Computed values

According to LAK on r2SCAN geometries, an O atom (bonded to 2 In and 1 Ga; 3.20 Å from the defect) at an O vacancy (charge +2; the missing O was bonded to 2 In, 1 Ga and 1 Zn; nearest metals Ga at 2.2 Å, In at 2.3 Å, In at 2.6 Å, Zn at 3.7 Å and Zn at 3.7 Å) in InGaZnO4 (amorphous, low density, 5.53 g/cm³) (remark: such values missed their lab check; a learned potential made the glass; includes a lasting rearrangement of the glass) has a quadrupole coupling C_Q of ¹⁷O of 3.06 MHz.